Formula & Space group & Case & Method & Heat of formation [eV/atom] & measured \\
\hline
Na3TlF6 & P2_1/c & - & r²SCAN+rVV10 & -2.64 & - \\
Y2TiN2Se2 & I41/acd & - & r²SCAN & -1.96 & - \\
MnIr3Ga2 & Immm & - & r²SCAN & -0.50 & - \\
stishovite (silicon dioxide) & P4_2/mnm & - & HSE06 & -2.75 & formation enthalpy = -874.4 kJ/mol, or -3.0207 eV/atom (stishovite, 298 K) \\
AgZn2InTe4 & I-42m & - & HSE06+D3 & -0.41 & - \\
olivine magnesium orthogermanate & - & - & HSE06 & -2.41 & - \\
CoNi2Ga3 & P-3m1 & - & r²SCAN & -0.30 & - \\
CsPrTeBr2 & Pnma & - & r²SCAN+rVV10 & -1.99 & - \\
Co20TaSe42 & P-3 & - & r²SCAN+rVV10 & -0.32 & - \\
titania & Fmm2 & - & r²SCAN & -3.30 & TiO2 (TiO2 type): formation enthalpy = -945 kJ/mol \\
Ni2RuWRe2O11F & P-1 & - & r²SCAN & -1.70 & - \\
LiZn2InTe4 & I-4 & - & HSE06 & -0.69 & - \\
Ca4Mg3Zn8Os(CO3)16 & R-3 & NM calculation & r²SCAN & -1.84 & - \\
Ac2Zn2O5 & Pnma & - & r²SCAN+U & -2.79 & - \\
CdAl16Sn7O32 & Pm & - & r²SCANh & -2.68 & - \\
Ba2MnCu2 & P-3m1 & - & r²SCAN+rVV10 & 0.03 & - \\